Ga3Se2S in Cm | PET-MAD-S 1.6+D3(BJ) (machine-learned potential) (remark: without LO-TO splitting) | highest optical phonon frequency at Γ: 347 cm⁻¹
orthorhombic PbCd₄Se₅ (lead cadmium selenide) in Imm2, no. 44 | PET-MAD-S 1.6 (machine-learned potential) (remark: without LO-TO splitting) | highest optical phonon frequency at Γ: 183 cm⁻¹
ScInN2 in P4/mmm | PET-MAD-S 1.6 (machine-learned potential) (remark: without LO-TO splitting) | highest optical phonon frequency at Γ: 517 cm⁻¹
tetragonal Fe-Co-Ni compound FeCoNi in I4mm, no. 107 | SevenNet-0 (machine-learned potential) (remark: doubtful: it relaxed to a cell whose proportions differ from the given one's by over 8%; without LO-TO splitting) | highest optical phonon frequency at Γ: 239 cm⁻¹
monoclinic SnGeS₂Se₂ in P2/m, no. 10 | PBE+D3(BJ) (remark: without LO-TO splitting) | highest optical phonon frequency at Γ: 326 cm⁻¹
InGaSe2 in P63mc | PET-OMAD-S+D3(BJ) (machine-learned potential) (remark: without LO-TO splitting) | highest optical phonon frequency at Γ: 270 cm⁻¹
monoclinic MoW₂S₅Se in Cm, no. 8 | PET-OMat-S+D3(BJ) (machine-learned potential) (remark: without LO-TO splitting) | highest optical phonon frequency at Γ: 433 cm⁻¹